First-principles data

| Crystal | Space group | Case | experiment | Theory | Remark | Result |
|---|---|---|---|---|---|---|
| NiPdCoFe3 | Amm2 | (010)-oriented surface, thickness t = 5.3 Å | - | DFT-LDA | - | surface energy 2.78 J m⁻² |
| diamond-cubic Ge | Fd-3m | - | longitudinal speed of sound 5.41 km/s, transverse speed of sound 3.18 km/s (298 K, quasi-isotropic), Debye temperature 378 K (diamond cubic, calorimetric, from low-temperature heat capacity) | DFT-LDA | - | longitudinal wave velocity of the polycrystalline aggregate 4.998 km s⁻¹; transverse sound velocity vt of the polycrystalline aggregate 2.994 km s⁻¹; Debye temperature from elastic constants 347.8 K |
| body-centered cubic potassium | - | (001)-oriented surface, thickness t = 5.2 Å | K (Im-3m): mean surface energy 0.12 J/m² | DFT-LDA | - | surface energy 0.28 J m⁻² |
| MgZnCl4 | C2/m | - | - | PET-OMat-S+D3(BJ) (machine-learned potential) | - | K0 24 GPa |
| Na6O2BrCl | Fm-3m | - | - | DFT (PBE) | doubtful: it includes the strain energy of another functional's geometry | formation energy referenced to the Pm-3m phases of Na3OCl and Na3OBr 0.949 meV atom⁻¹ |
| Rb2O6IBr | R3m | neutral O self-interstitial, 30 atoms/cell | - | HSE06@PBE | - | calculated largest Eg near the Fermi energy 3.126 eV; calculated energy separation between the highest filled and lowest empty states 3.126 eV |
| anti-rutile dititanium nitride | - | (001)-oriented surface, thickness t = 4.6 Å | - | DFT (PBEsol) | - | work function φ 3.00 eV |
| TaSiC2 | P63mc | - | - | DFT-LDA | - | electronic DOS in a window of about ±0.4 eV centered on the Fermi energy 0.347 states/eV per atom |